Task: estimate the WC result for Rb2VF4 [I4/mmm].
Answer: largest local spin magnetic moment μ_spin 2.524 Bohr magnetons